We ran r2SCAN's bands fitted to HSE06's (with spin-orbit coupling) on Sr₃Hg₃Sb₄ (strontium mercury antimonide) [I4̄3d] (temperature: 300, bands: hse06, carriers: electrons, doping: 19) and found that its energy gap E_g of the band structure used, at the HSE06+SOC level is 0.34 eV. When MgTe (magnesium telluride) [R3̄m] (temperature: 900, bands: hse06, carriers: electrons, doping: 19) is calculated with r2SCAN's bands fitted to HSE06's (with spin-orbit coupling), the energy gap E_g of the band structure used, at the HSE06+SOC level is 1.55 eV. We ran r2SCAN's bands fitted to HSE06's (with spin-orbit coupling) on SnSe₂ (tin(IV) selenide) [I4̄2d] (temperature: 900, bands: hse06, carriers: holes, doping: 19) and found that its energy gap E_g of the band structure used, at the HSE06+SOC level is 2.18 eV. We ran r2SCAN's bands fitted to HSE06's (with spin-orbit coupling) on AuAsTe [C2/c] (temperature: 300, bands: hse06, carriers: holes, doping: 19) and found that its energy gap E_g of the band structure used, at the HSE06+SOC level is 0.58 eV.